DFT results

With HSE06, we obtain for Hf on In's site next to Mg on In's site in bixbyite In2O3 in Ia-3 (charge +1, spin 1/2, on the In site with 6 O at a mean 2.18 Å and the In site with 6 O at a mean 2.19 Å, about C1 symmetry, nucleus: In with 6 O at 2.13 to 2.19 Å, 2.19 Å from the atom with the most spin) (remark: the isotropic part lacks core polarization) a smallest-magnitude principal value of the ¹¹⁵In hyperfine tensor of -156 MHz, a ¹¹⁵In A-tensor principal component (middle in magnitude) of -157 MHz and a largest-magnitude principal value of the ¹¹⁵In hyperfine tensor of -168 MHz.